{"compound": "AlSe2", "space_group": "P1", "method": "HSE06", "bulk modulus [GPa]": 18}
{"compound": "TiBr2Cl", "space_group": "Amm2", "method": "LDA", "computed smallest direct gap [eV]": 0.168}
{"compound": "CsSnH", "space_group": "P21/m", "method": "HSE06", "computed band gap [eV]": 1.01}
{"compound": "Rb3TcH6", "space_group": "Fm-3m", "method": "AM05", "volume [Å³ per atom]": 17.7}